We ran DFT-r2SCAN on B4P3Sb [Amm2] (+1.5% uniaxial strain along [100]) and found that its lattice constant a is 3.381 Å, its lattice constant b is 6.680 Å, its lattice constant c is 9.441 Å, its density is 4.018 g/cm³, its mean distance to the nearest neighbour is 1.995 Å and its shortest distance from B to its first shell of neighbours is 1.928 Å.
We ran DFT-r2SCAN on Pb4S2SeTe [I-4m2] (at 1.5 GPa) and found that its volume is 28.8 Å³ per atom.
We ran SG4 on Hf2RuN3 [Immm] and found that its volume is 10.8 Å³ per atom.
We ran AM05 on Na4Zn [No. 139] and found that its volume is 29.6 Å³ per atom.
When half-Heusler HfRhAs is calculated with DFT-r2SCAN, the energy of formation is -1.08 eV per atom.
We ran vdW-DF2 on Li4HgN2 [R-3m] and found that its energy of formation is -0.38 eV per atom.
When barium fluosilicate [No. 166] is calculated with DFT-PBEsol, the calculated band gap is 7.64 eV.
We ran DFT-PBEsol on Sr2ScLaIr [No. 123] and found that its volume is 36.5 Å³ per atom.